First-principles data

Ti at the Σ11 (113)[1-10] symmetric tilt grain boundary in fcc Rh, substituting for Rh, 8.35 solute atoms per nm²
functional: LAK + Landauer transport
remark: the same calculation in r2SCAN missed its lab check on pure metals' clean boundaries; may not be converged
specific resistance added to the clean boundary's: 0.477 fΩ m²
specific resistance: 0.664 fΩ m²
mean electron reflection probability: 61.3 %
Landauer conductance per area: 0.9235 ×10¹⁵ S/m²

isolated neutral Zr–Xe diatomic system, lowest electronic state found, relative to the separate atoms
functional: scalar-relativistic MP2
remark: not checked against measurements
interaction energy (2.4 Å apart): 1.759 eV
interaction energy (2.6 Å apart): 0.858 eV
interaction energy (2.8 Å apart): 0.456 eV
interaction energy (3 Å apart): 0.274 eV
interaction energy (3.25 Å apart): 0.167 eV

thermal ALD process for WSi2 with WCl6 as the first precursor and SiH3CH3 as the second reactant on Si-terminated tetragonal WSi2(112), doses: 10 Pa for 2 s then 100 Pa for 10 s, with 5 s purges
functional: a mean-field microkinetic model on RPBE//rev-vdW-DF2 (worse than guessing on published processes)
remark: this model missed its lab check; some by-products' volatility is assumed; saturation is unsure, as dense layers rebuild the surface; no growth of WSi2; that may be false, as this functional puts deposition too far uphill
net Si growth per cycle (200 °C): 0.00 atoms/nm²
net W growth per cycle (200 °C): 0.00 atoms/nm²
net Si growth per cycle (300 °C): -0.22 atoms/nm²
net W growth per cycle (300 °C): -0.11 atoms/nm²

TiN(100) (clean surface), inhibitor layer of ethanethiol (bound by EtSH → C2H5S* + ½ H2), 1.78 nm² cell
functional: optB88-vdW//r2SCAN+rVV10
remark: r2SCAN+rVV10 missed its lab check on layers' densities and losses
saturation coverage (until sites run out or further molecules gain over 0.6 eV less than the first): 5.0 molecules per nm²